[BEEF-vdW] PtPd2Al (I4/mcm): near-Fermi-level density of states (DOS, window half-width ≈ 0.4 eV) = 0.620 states/eV per atom
[TM] HfPt2S10Ta2 (#12), +1.5% isotropic strain within the (100) plane: near-Fermi-level density of states (DOS, window half-width ≈ 0.4 eV) = 0.317 states/eV per atom